* Mg7S5Se2 in R-3m, -2.4% biaxial strain in the (0001) plane: r2SCAN calculated smallest direct gap 3.505 eV
* tetragonal LiCd$_2$InSe$_4$ in I-42m: GW (G0W0 from PBE) calculated smallest direct gap 2.121 eV